Computed values

Task: estimate the DFT (r2SCAN) result for H-decorated O vacancy near the interface of amorphous La$_{2}$O$_{3}$ on amorphous SiO$_{2}$ (0.3 Å from interface 1 on the amorphous SiO$_{2}$ side) (remark: one site in one model; a metastable level in HSE06; the same calculation in HSE06 missed its lab check).
Answer: (+1/0) charge transition level above the a-La$_{2}$O$_{3}$ VBM 3.67 eV